Calculated properties

We ran ωB97M-V/SMD//B3LYP-D4 with no outer waters on aqueous C6H8NO6⁻ (singlet, protonated at amine N and carboxyl O; ligand, in any protonation state: nitrilotriacetate) and found that its partial charge on the most negative donor atom from intrinsic atomic orbital analysis is -0.75 e and its intrinsic atomic orbital (IAO) charge of the most positive hydrogen is 0.438 e.

When the etch step (*O)2SiF(OH) + HF(g) → (*O)SiF2(OH) + *OH (HF breaking the Si-O back bond) on α-quartz SiO2(0001) with 9.7 Q2 silanols (OH groups) per nm² (1.44 nm² cell) is calculated with r2SCAN+rVV10, the d(Si–F) of the new bond in the product is 1.58 Å and the d(O–H) of the new bond in the product is 0.96 Å.